breakdown of surface-bound Al(C2H5)3 to adsorbed Al(C2H5)2 and C2H5 fragments on Al-terminated θ-CuAl2(001) precovered with 6.2 × 10¹⁴ I atoms/cm², slab area 1.46 × 10⁻¹⁴ cm² per cell by r2SCAN+rVV10//rev-vdW-DF2 (remark: the same calculation in rev-vdW-DF2 missed its lab check on clean surfaces' barriers) => activation barrier from the adsorbed reactant 1.09 eV, energy of the transition state relative to the gas-phase reactant 0.39 eV
Cr at the Σ13 (431) symmetric tilt grain boundary about [-111] in bcc Mo, Mo substitutional site, 1.7 Å off the boundary plane, 1 solute/1.01 nm² by r²SCAN (remark: this method missed its lab check) => segregation energy from a substitutional site in bulk Mo (negative if bound) -0.08 eV
freestanding TiO2 thin film with (001) surfaces and 6 cation layers derived from the orthorhombic α-PbO2-type structure (Pbcn), orientation referred to a 4.5 Å × 5.5 Å × 4.9 Å cell, 2×1 periodic cell, after adsorption of 5 H2O per 50 Å² on each face by one-shot HSE06 on r2SCAN+rVV10 orbitals and geometries (remark: this method missed its lab check; some molecules are loosely bound and turn easily; sensitive to the arrangement of H; the k-mesh can miss a band edge) => ionisation energy (from the bulk band edge, mean of both faces) 7.34 eV
Y2O3(111) (bixbyite, hydroxylated, bridging OH: 3.1 nm⁻²), C atom (in C2F3O2; bonded to 2 O and C) of the adsorbed product of the step OH* + CF3COOH → O2CCF3* + H2O, coverage 0.52 × 10¹⁴ cm⁻² by r2SCAN+rVV10 (remark: the product may have lower forms) => shortest bond length C-O 1.24 Å, longest bond length C-O 1.26 Å, bond length C-C 1.56 Å, height above the adsorbate-free surface's top heavy atom 0.8 Å
isolated tantalum adatom on an unsupported 2H-WS2 monolayer by HSE (remark: the same atoms are lower as another defect; such sites, shapes and spins missed their lab check) => net spin moment (charge -1) 0.0 μB, distance from the Ta atom to its nearest neighbour, S (charge -1) 2.33 Å, height of the Ta atom above the sheet's outer atomic plane (charge -1) 0.12 Å, Bader charge of the Ta atom (charge -1) 1.28 e
IrAl in Pm-3m, Pd migration by the vacancy mechanism, on Al's site, paired with a vacancy of Al by r²SCAN => Bader charge of Pd (at the transition state) -0.13 e, magnetic moment of Pd (at the transition state) 0 μB, relaxation volume (at the transition state) 5.1 Å³, shortest Pd-Ir distance (at the transition state) 2.40 Å
the aqueous cleavage of the Si-O bond of Si(CH2Cl)(CH3)2-OSiH3 (a cluster model of a silylated oxide or low-k film) by OH⁻, 3 further explicit waters, etchant at 1 mol/L, associative path by B3LYP-D4/C-PCM (remark: this method missed its lab check) => Gibbs energy rise at 25 °C (between the two points that set ωB97M-V's barrier) 75.6 kJ/mol
reaction of W(OH)2Cl4 with H2O to form W(OH)3Cl3 and HCl in the gas phase by PW6B95-D3(BJ)//ωB97X-D3(BJ) (remark: the same calculation in ωB97M-V missed its lab check on activation energies) => activation enthalpy at 298 K (from separated reactants, singlet path) 67.1 kJ/mol